Y2ZnIn (Imm2) by LDA (remark: doubtful: it includes the strain energy of another functional's geometry) -> energy relative to the P4/mmm structure 97.48 meV/atom
SnCd₂STe₂ (P3̄m1, trigonal) by r2SCAN -> density of states within about 0.2 eV of the Fermi level 0.143 states/eV per atom
VRhAuZn (I-4m2), on the lattice of TaRhAuZn by r2SCAN -> magnetic moment 0.54 μB/atom
HfSiC₂ (R3m, rhombohedral), uniaxial strain ∥ [0001]: +1.5% by r2SCAN -> onset of strong absorption (10 per μm) 2.015 eV, reflectance at 589 nm 35.22 %, refractive index at 589 nm 3.823, extinction coefficient at 589 nm 0.589, refractive index at 193 nm 2.709, extinction coefficient at 193 nm 2.020
VRh2 (I4/mmm) by HSE06 -> density of states within about 0.2 eV of the Fermi level 0.665 states/eV per atom, mean Fermi velocity 6.204 10⁵ m/s, shear modulus (Hill average) 95.96 GPa, Young's modulus (Hill average) 256.7 GPa, elastic constant C11 462.3 GPa, elastic constant C12 132.2 GPa
Ba₃Sr₂PbO₆ (C2, monoclinic) by MACE-MPA-0+D3(BJ) (machine-learned potential) -> lowest optical phonon at the zone centre (negative if imaginary) -30.00 cm⁻¹
Mg₃HgZn₄Se₈ (P3m1, trigonal) by HSE06 -> volume 25.1 Å³/atom
K2AuLiTe2 (C2/m) by PET-OMat-S (machine-learned potential) -> shear modulus (Hill average) 5.75 GPa, Young's modulus (Hill average) 14.80 GPa, Poisson's ratio (Hill average) 0.287, longitudinal speed of sound in a polycrystal 2.237 km/s, transverse speed of sound in a polycrystal 1.222 km/s, elastic Debye temperature 120.1 K
ZnSiN₂ (zinc silicon nitride) (R3m, rhombohedral), constrained to the ZnGeN₂ lattice by PBEsol -> mean distance to the nearest neighbour 1.821 Å, mean distance from the Si site to its 4 nearest neighbours 1.878 Å
MgBi₂O₄ (C2/m, monoclinic), at a pressure of 3 GPa by HSE06 -> lattice constant a 11.08 Å, lattice constant b 3.246 Å, lattice constant c 6.411 Å, density 8.683 g/cm³, mean distance to the nearest neighbour 2.131 Å, shortest distance from O to its first shell of neighbours 2.026 Å
Nb₆MoRh (Pmmm, orthorhombic) by MACE-MPA-0 (machine-learned potential) -> bulk modulus 226 GPa
Li₆TaBiO₈ (Fmm2, orthorhombic), uniaxial strain ∥ [010]: -3% by HSE06 -> computed band gap 3.95 eV
IrSF (P3m1, trigonal) by DD-PBE0 -> computed smallest direct gap 2.834 eV
Tl₂GeClBr₃ (Immm, orthorhombic) by GAM -> volume 36.6 Å³/atom
Zr₂Mn₆B (Fm3̄m, cubic) by SevenNet-0 (machine-learned potential) -> volume 13.1 Å³/atom
CaAg₂CuF₈ (I4̄, tetragonal) by r2SCAN -> density of states within about 0.4 eV of the Fermi level 0.279 states/eV per atom, spin polarisation near the Fermi level 54.34 %, largest spin moment on one atom 0.660 μB
TaCoIrNi (Pmmm, orthorhombic) by vdW-DF-C09 (remark: doubtful: it includes the strain energy of another functional's geometry) -> formation energy -0.46 eV/atom
Rb₂InBiCl₆ (Fm3̄m, cubic) by LDA -> volume 32.8 Å³/atom
Sn3Bi2Se6 (P-31m) by MACE-MPA-0 (machine-learned potential) -> elastic constant C44 19.47 GPa, Poisson's ratio (Hill average) 0.309, longitudinal speed of sound in a polycrystal 3.024 km/s, transverse speed of sound in a polycrystal 1.589 km/s, elastic Debye temperature 170.0 K
C₁₈H₁₄O₂Se₂ (P1̄, triclinic), biaxially strained by +1.5% in the (010) plane by rVV10 -> hole mass (harmonic mean over directions) 1.700 m_e
Ti3Pt (Pm-3m) by PBEsol+DMFT -> largest lasting moment of a d shell in the paramagnet 0.253 μB, largest instantaneous moment of a d shell 1.653 μB, mass enhancement of the quasiparticles 1.238
MgCoCl₃I (P1, triclinic) by HSE06 -> largest spin moment on one atom 2.608 μB
Ir₃RhCo₆ (P3m1, trigonal) by r2SCAN (remark: doubtful: it includes the strain energy of another functional's geometry) -> formation energy 0.05 eV/atom
ZrTiPd2Si4 (Pm), +0.75% biaxial strain in the (001) plane by PET-OMat-S (machine-learned potential) -> volume 15.8 Å³/atom
Fe₃Pd₂Ni (Imma, orthorhombic), biaxially strained by +1.6% in the (001) plane by PET-OMat-S (machine-learned potential) -> volume 13.1 Å³/atom
YPt₂Sn (P6₃/mmc, hexagonal), uniaxial strain ∥ [11̄00]: -3% by MS-PBEl -> density of states within about 0.2 eV of the Fermi level 0.423 states/eV per atom
Sn₂SeTe, 2D sheet, in-plane ε_xx = ε_yy = -1% by HSE06 -> electron affinity 3.24 eV
Ta₂Mo₅Co (Pmmm, orthorhombic) by EAM (force field) -> lowest optical phonon at the zone centre (negative if imaginary) 81.91 cm⁻¹
C₄H₂N₂S₄ (P2₁/c, monoclinic), at a pressure of 4.5 GPa by r²SCAN+rVV10 -> density of states within about 0.4 eV of the Fermi level 0.167 states/eV per atom
ZrMo₂S₈ (P3̄m1, trigonal) by r²SCAN+D3(BJ) -> lattice constant a 7.216 Å, lattice constant c 6.126 Å, density 3.243 g/cm³, mean distance to the nearest neighbour 2.199 Å
InVO₄ (indium vanadate) (I4₁/a, tetragonal), +3% shear, axes [100] and [001] by r2SCAN -> computed band gap 2.02 eV
CdGeSe (P3m1, trigonal) by LDA -> volume 21.1 Å³/atom